Simulation summary

With r2SCAN+D3(BJ), we obtain for indium selenide chloride (P3m1) (remark: doubtful) an orientationally averaged effective hole mass (harmonic average) of 0.491 m_0.
With r2SCAN+rVV10, we obtain for Al2CF2 (R-3m) (remark: doubtful) an orientationally averaged effective hole mass (harmonic average) of 0.545 m_0.
Calculations on Li2BeSnSe4 (I-4) with HSE06 yield a calculated lowest direct bandgap of 2.891 eV and an orientationally averaged effective hole mass (harmonic average) of 0.533 m_0.
Calculations on Sc2N3 (P-3m1) (on the lattice of U2N3) with OFR2 yield an electronic density of states near the Fermi level (within about 0.2 eV) of 1.019 states/eV per atom.
With PET-OMAD-S (machine-learned potential), we obtain for Na2SnBrI3 (I4mm) (at 1.5 GPa) an average volume per atom of 38.1 Å³ per atom.
Calculations on TiAl3-type TaPd3 (under biaxial strain of +0.5% in the (110) plane) with SevenNet-l3i5 (machine-learned potential) yield an elastic strain energy of 0.665 meV/atom and a ⟨σ∥⟩ (tension positive) of 1.368 GPa.
Calculations on Sc2TaNbO8 (Pnc2) (P = 4 GPa) with PBEsol yield an average volume per atom of 11.2 Å³ per atom.
Calculations on MoRuSi (Pnma) with PBEsol yield an electronic density of states near the Fermi level (within about 0.4 eV) of 0.832 states/eV per atom, a VRH shear modulus G of 83.35 GPa, a Hill Young's modulus EH of 226.6 GPa, a Poisson's ratio (Hill) of 0.359, a vL (polycrystal) of 6.479 km/s and a vt (polycrystal) of 3.036 km/s.
Calculations on Ag2CuSbS4 (I-42m) with WC yield an electronic density of states near the Fermi level (within about 0.2 eV) of 0.089 states/eV per atom.
With PBEsol, we obtain for SrNbNO2 (P4/mmm) an average volume per atom of 13.0 Å³ per atom.
Calculations on CaCrBr6 (R-3) with r²SCAN (remark: doubtful: two programs disagree under PBEsol) yield a largest single-site spin moment (m_max) of 2.819 μ_B.
With LDA, we obtain for Al4ZrTi2O12 (R-3) (+3% uniaxial strain along [11-20]) a calculated band-gap energy of 2.89 eV.